DFT results

Formula; Theory; Remark; Result
Al(100)–single-layer Bi₂Se₃ interface; r2SCAN+rVV10 with HSE06 band edges; this method failed a lab check: a barrier's change between two contacts, against spectra; φBn -0.922 eV
PbClF(001) covered by Pt(100); r2SCAN+rVV10 with HSE06 band edges; this method failed a lab check: a barrier's change between two metals on one substrate; φBn 1.45 eV
P4/nmm ZrSiSe(001) on Fm-3m PbS(100); r2SCAN+rVV10 with HSE06 band edges; this method failed a lab check: a barrier's change between two metals on one substrate; "φBn 0.41 eV; φBp -0.11 eV"
Sb₂TeSe₂(0001) covered by Ta₂Te₃(20-1); r2SCAN+rVV10 with HSE06 band edges; this method failed a lab check: a barrier's change between two metals on one substrate; "φBn -0.04 eV; φBp 0.37 eV"
MgIn contact on AlN(000-1); r2SCAN with HSE06 band edges; this method failed its lab check; φBn 1.70 eV
Au(100)–single-layer BiOBr interface; r2SCAN+rVV10 with HSE06 band edges; this method failed a lab check: a barrier's change between two contacts, against spectra; φBn -0.299 eV
TiN(001) deposited on α-silicon nitride-structured Si₃N₄(10−10); r2SCAN+rVV10 with HSE06 band edges; -; φBn 3.29 eV
monolayer PbI2 on Ti2CCl2; r2SCAN+rVV10 with HSE06 band edges; this method failed a lab check: a barrier's change between two contacts, against spectra; φBn 0.63 eV
film of ScO₁.₂₉N₀.₁₄ on 4H-SiC; r2SCAN with hybrid band edges; "a learned potential made the glass; this method failed a lab check: barrier for electrons"; conduction band lineup (ScO1.29N0.14 measured from 4H-SiC) 0.236 eV
monolayer PbI2 on CoSi2(111); r2SCAN+rVV10 with HSE06 band edges; this method failed a lab check: a barrier's change between two contacts, against spectra; φBn 0.59 eV
Ca₂SiO₄(100) covered by TaP(001); r2SCAN+rVV10 with HSE06 band edges; this method failed a lab check: a barrier's change between two metals on one substrate; "φBn 4.24 eV; φBp 1.69 eV"
InP₃ contact on GaN(000-1); r2SCAN with HSE06 band edges; this method failed its lab check; "φBn 1.04 eV; φBp 2.12 eV"
TiCu2Al on AlGaSb2(001); r2SCAN with HSE06 band edges; this method failed its lab check; "φBn 0.47 eV; φBp 0.38 eV"
ZnSb(001) covered by Sc₅Si₃(10-11); r2SCAN+rVV10 with HSE06 band edges; this method failed a lab check: a barrier's change between two metals on one substrate; "φBn 0.51 eV; φBp 0.07 eV"
Fe₂As contact on ZnO(000-1); r2SCAN with HSE06 band edges; this method failed its lab check; φBn 0.23 eV
TiAl(101) deposited on YAlO₃(010); r2SCAN+rVV10 with HSE06 band edges; -; φBn 3.30 eV